[MACE-MPA-0 (machine-learned potential)] Ga2SiS (I-42d): enthalpy of formation = -0.25 eV per atom